{"compound": "amorphous In-Ga-Zn oxide (In:Ga:Zn = 1:3:6)", "system": "O atom (bonded to 2 Ga and 1 Zn at 1.85 to 1.90 Å), defect-free, quenched sample 4", "method": "HSE06 on r2SCAN geometries", "remark": "such values missed their lab check; a learned potential made the glass", "quadrupole coupling C_Q of ¹⁷O [MHz]": 4.72}
{"compound": "AlH2Cl adsorbate on the Al/Ir-terminated IrAl(110) facet", "method": "rev-vdW-DF2", "remark": "this method missed its lab check on binding energies; a bond is so stretched that an adsorbate may be little more than its pieces", "harmonic free energy of adsorption at 10 Pa (200 °C) [eV]": -2.35, "harmonic free energy of adsorption at 10 Pa (300 °C) [eV]": -2.10, "harmonic free energy of adsorption at 10 Pa (400 °C) [eV]": -1.86}
{"compound": "CaPtCd", "space_group": "Pnma, #62", "system": "after r2SCAN structural relaxation, unit cell with b < a < c", "method": "LAK", "ballistic conductance per area (across the (111) plane) [×10¹⁵ S/m²]": 0.435}
{"compound": "an isolated pair of neutral Zn and Zr atoms", "system": "lowest electronic state found, head-on collision, by centre-of-mass energy", "method": "scalar-relativistic Hartree-Fock", "remark": "not checked against measurements", "distance of closest approach (at 1 eV) [Å]": 2.339, "distance of closest approach (at 3 eV) [Å]": 2.051, "distance of closest approach (at 10 eV) [Å]": 1.693, "distance of closest approach (at 30 eV) [Å]": 1.373, "distance of closest approach (at 100 eV) [Å]": 1.064, "distance of closest approach (at 300 eV) [Å]": 0.820}
{"compound": "the gas-phase ligand exchange WF6 + AlI3 → WF5I + AlFI2", "method": "ωB97X-D3(BJ)", "reaction entropy at 298 K and 1 bar [J/(mol K)]": 28.0, "zero-point contribution to the reaction enthalpy [kJ/mol]": -1.1}
{"compound": "isolated slab with 8 metal-atom layers built from bulk ferroelectric Pca21 HfO2 in the (101) orientation", "system": "polar axis c, in-plane lattice relaxed, with areas as cut, with 1 × (OH⁻ added on the positive face and H⁺ added on the negative face) per 36 Å² cell", "method": "r2SCAN+rVV10", "remark": "not checked against measurements", "spacing between cation layers 7 and 8 (counted from the polarization's positive face) [Å]": 1.632}
{"compound": "Si-C bond breaking in the Si(CH2SiH3)2F-CH2SiH3 model cluster for SiC or SiCO (etch species: OH⁻, solvent: water)", "system": "microsolvated by 3 extra waters, 1 mol/L etchant, associative route", "method": "PBE0-D3(BJ)/SMD//B3LYP-D4", "remark": "this method missed its lab check", "Gibbs energy barrier at 25 °C (largest rise from the reactants or any minimum reached first) [kJ/mol]": 108.6, "log10 of the Eyring rate per bond in s⁻¹ (25 °C, 1 mol/L of etchant)": -6.2}
{"compound": "gas-phase electron–LuOCl collision process yielding the LuCl⁺ fragment ion, a neutral O atom and 2 free electrons", "method": "CCSD(T)//ωB97X-D3(BJ)", "remark": "not checked against measurements", "thermochemical threshold energy at 0 K [eV]": 12.57}